Simulation summary

EAM (force field) gives tetragonal Zr₂Cu (remark: doubtful: it relaxed to a cell whose proportions differ from the given one's by over 8%) a lowest optical phonon at the zone centre (negative if imaginary) of 152.4 cm⁻¹.
r2SCAN meta-GGA gives HfGeSi₂O₈ in P3m1 (P = 1.5 GPa) a hole mass (harmonic mean over directions) of 1.741 m_e.
GGA-PBE predicts that LuTaO4 in Cmmm (remark: doubtful) has a mean electron mass of 0.91 m_e.
r2SCAN meta-GGA predicts that ordered Mg₀.₅Zn₀.₅ in R3̄m (remark: doubtful: it includes the strain energy of another functional's geometry) has an energy of formation of 0.04 eV/atom. Measurements on MgZn (phase not stated) find a formation enthalpy of -4 kcal/mol (298 K).
PET-OMAD-S (machine-learned potential) gives Ge3Si in P-3m1 (-1% biaxial strain in the (11-20) plane) (remark: without LO-TO splitting) a top optical phonon of 392 cm-1.
GW (G₀W₀@PBE) predicts that BaTiO3 in Amm2 (-4.5% biaxial strain in the (010) plane, other dimensions held) has a calculated smallest direct gap of 4.027 eV. Experiment gives unstrained BaTiO3 (tetragonal, P4mm) a smallest direct gap of 3.13 eV (single crystal, 298 K, from k^2 extrapolation, optical absorption edge).
PET-OMAD-S (machine-learned potential) predicts that TaMo2CN2 in P-6m2 has a bulk modulus of 338 GPa.
rev-vdW-DF2 gives FeI₂ in P3̄m1 (under uniaxial strain of +2% in the [112̄0] direction) a net moment of 0.00 μB/atom.
GGA-PBE predicts that CuAlSSe in R3m (remark: doubtful: the gap is so narrow that the bands may be crossed or inverted) has a calculated smallest direct gap of 0.129 eV.
GGA-PBE predicts that Al₆GaSb₇ in I4̄m2 has a hole mass (harmonic mean over directions) of 0.160 m_e.
RPBE predicts that Hf₂SrBaO₆ in P4/mmm has a mean electron mass of 0.47 m_e.
GGA-PBE predicts that NbAl5 in R-3c has a volume of 16.4 Å³/atom.
PET-OMat-S (machine-learned potential) gives Ni₄Fe₃Mn₃ in P4/mmm (remark: without LO-TO splitting) a top optical phonon of 274 cm-1.
GGA-PBEsol gives SnZrPb₂O₆ in P4/mmm (remark: doubtful) a hole mass (harmonic mean over directions) of 1.642 m_e.
PET-OMat-S (machine-learned potential) predicts that Mn₄MgS₆ in R3̄ (-3.6% (0001) biaxial strain) has a volume of 16.2 Å³/atom.
GGA-PBE predicts that Cu₉NiBaP₄ in C2/m has a volume of 14.4 Å³/atom.
GGA-PBE gives a sheet of W3S4Se2 an ionization energy of 5.42 eV.
GGA-PBEsol gives Hg₃SeTe₂ in Imm2 (fixed Cd₃SeTe₂ cell) a shear modulus (Hill average) of 13.86 GPa, a Young's modulus (Hill average) of 37.97 GPa, a Poisson's ratio (Hill average) of 0.370, a longitudinal speed of sound in a polycrystal of 2.886 km/s, a transverse speed of sound in a polycrystal of 1.311 km/s and an elastic Debye temperature of 138.4 K.
r2SCAN meta-GGA predicts that a 2D sheet of MoW₃S₇Te (strained -1.2% along both in-plane axes) (remark: doubtful) has an ionization energy of 5.40 eV.
MACE-MPA-0+D3(BJ) (machine-learned potential) gives beta-Na₃SbS₄ (under +2.25% shear between [001] and [110]) an energy relative to the unstrained cell of 0.203 meV/atom and a shear stress of 0.129 GPa.
MACE-MPA-0 (machine-learned potential) gives CrReO₄ in Immm (+2.25% strain along [001], no Poisson relaxation) an energy relative to the unstrained cell of 5.282 meV/atom and a uniaxial stress, positive in tension of 6.530 GPa.
MACE-MPA-0 (machine-learned potential) gives BaPbZr2S6 in P4/mmm an energy of formation of -1.32 eV/atom.
GGA-PBEsol predicts that Hf2GeSiSe2 in P-4m2 has an energy of formation of -1.05 eV/atom.
GGA-PBEsol gives CoVSi in Amm2 (+3% (001) biaxial strain) a lattice constant a of 7.481 Å, a lattice constant b of 4.850 Å, a lattice constant c of 7.861 Å, a density of 6.425 g/cm³, a mean distance to the nearest neighbour of 2.395 Å and a shortest distance from Co to its first shell of neighbours of 2.248 Å.